Calculated properties

crystal & system & functional & remark & result \\
\hline
bare (0001)-oriented ruthenium surface & W atom (in Cl4W; bonded to 4 Cl, and to 3 Ru of the surface) of the adsorbed product of the step WCl5 → WCl4* + Cl*, θ = 0.99 nm⁻² & PBEsol ΔSCF on r2SCAN+rVV10 geometries & its lab check passed, but had no case like this; its calibration, in a metal, may not carry over; the product may have lower forms; less sure for a transition metal in a compound & core-level W 4f7/2 binding energy (from the Fermi level, calibrated to one measured line) 32.15 eV \\
bare (110)-oriented tungsten surface & surface W atom (bonded to 10 W, and to S of the adsorbate; level with the adsorbate-free surface's top heavy atom; one of 2 alike) beside reacted SF6 (split into FS (on W) and 5 × F (on W)), θ = 0.88 nm⁻² & PBEsol ΔSCF on r2SCAN+rVV10 geometries & its lab check passed, but had no case like this; other products may be lower & core-level W 4f7/2 binding energy (from the Fermi level, calibrated to one measured line) 31.21 eV; core-level W 4f7/2 binding-energy shift (relative to the substrate's own line) -0.18 eV \\
W(110)/amorphous Al$_2$O$_3$/W(110) with an excess of 6.2 O atoms nm⁻² & W atom (bonded to 3 O at 2.04 to 2.14 Å and 5 W at 2.65 to 3.12 Å; in the electrode's outer plane) in a stack & r2SCAN ΔSCF & atoms' shifts narrowly missed their lab check; one small model of the interface; the stack has a lower, rebuilt form & core-level W 4f7/2 binding energy (from the Fermi level, calibrated to one measured line) 31.69 eV; core-level W 4f binding-energy shift (relative to the mean line inside the electrode) 0.58 eV \\
W(110)/amorphous HfO$_2$/W(110) with an excess of 6.2 O atoms nm⁻² & W atom (bonded to 1 O at 2.10 Å, 8 W at 2.52 to 3.20 Å and 1 Hf at 2.92 Å; 0.3 Å into the electrode from the electrode's outer plane) in a stack & r2SCAN ΔSCF & atoms' shifts narrowly missed their lab check; one small model of the interface; the stack has a lower, rebuilt form & core-level W 4f7/2 binding energy (from the Fermi level, calibrated to one measured line) 30.77 eV; core-level W 4f binding-energy shift (relative to the mean line inside the electrode) -0.31 eV \\
clean NiAl(110) surface & W atom (bonded to 5 Cl, and to Ni of the surface) of intact adsorbed WCl5, θ = 1.08 nm⁻² & r2SCAN ΔSCF on r2SCAN+rVV10 geometries & its lab check passed, but had no case like this; its calibration, in a metal, may not carry over; about the mean of a spin-split line; may include a change of magnetic state; less sure for a transition metal in a compound & core-level W 4f7/2 binding energy (from the Fermi level, calibrated to one measured line) 32.09 eV \\
bare (110)-oriented molybdenum surface & W atom (bonded to 6 C, and to Mo of the surface) of intact adsorbed W(CO)6, θ = 0.89 nm⁻² & RPBE ΔSCF on r2SCAN+rVV10 geometries & its lab check passed, but had no case like this; partly dissociated, with a bond stretched by over 18%; its calibration, in a metal, may not carry over; less sure for a transition metal in a compound & core-level W 4f7/2 binding energy (from the Fermi level, calibrated to one measured line) 31.47 eV \\
bare WC(0001), ending in W & - & PBEsol ΔSCF on r2SCAN+rVV10 geometries & its lab check passed, but had no case like this; its calibration, in a metal, may not carry over & core-level W 4f7/2 binding energy (interior line, in the bulk, from the Fermi level, calibrated to one measured line) 31.34 eV \\
bare (111)-oriented iridium surface & W atom (in C4O4W; bonded to 4 C, and to 3 Ir of the surface) of the adsorbed product of the step W(CO)5* → W(CO)4* + CO* (earlier: W(CO)6 dissociates at its bond to CO), θ = 0.98 nm⁻² & r2SCAN ΔSCF on r2SCAN+rVV10 geometries & its lab check passed, but had no case like this; its calibration, in a metal, may not carry over; the product may have lower forms; less sure for a transition metal in a compound & core-level W 4f7/2 binding energy (from the Fermi level, calibrated to one measured line) 30.96 eV \\
orthorhombic Hf$_{0.5}$Zr$_{0.5}$O$_2$ sandwiched between W(001) electrodes & W atom (bonded to 1 O at 2.00 Å and 9 W at 2.65 to 3.32 Å; in the electrode's outer plane that the polarization points away from) in a stack & LAK ΔSCF on r2SCAN geometries & atoms' shifts narrowly missed their lab check; one small model of the interface & core-level W 4f7/2 binding energy (from the Fermi level, calibrated to one measured line) 30.98 eV; core-level W 4f binding-energy shift (relative to the mean line inside the electrode) -0.03 eV \\
silanol-terminated SiO$_2$ (α-cristobalite, (101) face) with 4.9 single ≡Si–OH sites per nm² & W atom (in F4HW; bonded to H and 4 F, and to 2 O of the surface) of the adsorbed product of the step O-WF5* + Si2H6 → O-WHF4* + SiH2(SiH3)F (earlier: WF6 binds at O-H and loses F as HF), θ = 0.61 nm⁻² & HSE06 ΔSCF on r2SCAN+rVV10 geometries & its lab check passed, but had no case like this; its calibration, in a metal, may not carry over; the product may have lower forms; less sure, as electrons probably drifted into a level that the hole pulls down; functionals disagree widely; less sure for a transition metal in a compound & core-level W 4f7/2 binding energy (from the vacuum level of the adsorbate-free surface, calibrated to one measured line) 43.42 eV \\